Computed values

1. La2CuCoO6 in P21/c: r2SCAN+U net magnetization 0.20 μB/atom
2. Y2Ag in Cmcm: r²SCAN real part of the dielectric constant at a wavelength of 633 nm -1.6, optical dielectric constant (imaginary part, 633 nm) 14
3. Co₂YZr in Amm2: r²SCAN E_form -0.06 eV atom⁻¹
4. Cs₃PrSe₆Y₂ in C2/m: r2SCAN+rVV10 shortest Y–Se bond length 2.89 Å, shortest Pr–Se bond length 2.98 Å, shortest Cs–Se bond length 3.53 Å